Simulation summary

| compound | symmetry | functional | average interband ε₂ between 800 and 2500 nm |
|---|---|---|---|
| Al2In3Hf3 | P-62m, #189 | r2SCAN | 32 |